crystal & space group & functional & result \\
\hline
C₃H₇O₂N & P1̄, triclinic & r²SCAN+rVV10 & average partial charge on carbon by Bader partitioning 0.87 e; average partial charge on hydrogen by Bader partitioning 0.17 e; average partial charge on oxygen by Bader partitioning -1.23 e; average partial charge on nitrogen by Bader partitioning -1.33 e \\
La2In3Ga & Fmmm & DFT-r2SCAN & unscreened free-carrier plasma energy ħω_p 3.48 eV; lowest unscreened intraband plasma energy over electric-field directions 2.95 eV; lowest plasmon excitation energy 11.86 eV; solar-weighted absorptance of an optically thick sample 50 %; luminous transmittance of a 10 nm thick film 31 %; bandwidth of hyperbolic dispersion 0.00 eV \\
AlIn₂Pd₄Y & R3̄m, rhombohedral & DFT-r2SCAN & unscreened free-carrier plasma energy ħω_p 5.92 eV; lowest unscreened intraband plasma energy over electric-field directions 5.40 eV; lowest plasmon excitation energy 2.25 eV; width of the transparency window above the plasmon 0.00 eV; −ε_1/ε_2 at 633 nm 0.99; solar-weighted absorptance of an optically thick sample 34 % \\
NpZn₂RbBr₈ & R3̄, rhombohedral & DFT-HSE06 & calculated minimum direct band gap 3.82 eV \\
SnTiBa₂O₆ & Fm3̄m, cubic & DFT-r2SCAN & conduction-band density-of-states effective mass 9.9 m_0; electron effective density of states (Nc) at 300 K 7.8e+20 cm^-3; energy of the next conduction band above the lowest one 0.00 eV; effective mass of a hole (m*_h) 1.9 m_0; m_dh* 6.5 m_0; effective density of states in the valence band at 300 K 4.2e+20 cm^-3 \\
Cs₃PO₃S & P2₁/m, monoclinic & DFT-r2SCAN & V/N 25 Å³/atom \\
Cu₇Pt₄ & P1, triclinic & DFT-r2SCAN & average QTAIM atomic volume of Pt 16.9 Å³; average QTAIM atomic volume of Cu 10.9 Å³ \\
K3Pm2TmSe6 & C2/m & r²SCAN+rVV10 shifted to the HSE06 gap & static refractive index n(0) 2.29; ε_∞ 5.23; refractive index at 589 nm 2.44; optical birefringence (λ → ∞) 0.134; birefringence at 589 nm 0.186; ν_d 11 \\
Cs₂P₂Se₆ & Immm, orthorhombic & DFT-HSE06 & calculated E_g 1.8 eV \\
Ag₅ZrY₄ & P4/mmm, tetragonal & DFT-r2SCAN & μ_Zr 0.59 Bohr magnetons \\
C₁₈H₄₈Si₄Sn & R3, rhombohedral & r²SCAN+rVV10 & bulk/shear modulus ratio 2.08; longitudinal elastic wave velocity (v_l) 3.51 km s⁻¹; transverse sound velocity 1.90 km s⁻¹; average sound speed v_avg 2.12 km s⁻¹; Debye temp. 301 K; κ_L,min 0.93 W m⁻¹ K⁻¹ \\
Tl3CrF6 & P21/c & r²SCAN+U & conduction-band density-of-states effective mass 0.78 m_0; electron effective density of states (Nc) at 300 K 1.7e+19 cm^-3; energy offset of the next same-spin conduction band 0.00 eV; absolute energy difference between the majority- and minority-spin conduction band edges 0.14 eV; effective mass of a hole (m*_h) 5.6 m_0; m_dh* 4.5 m_0 \\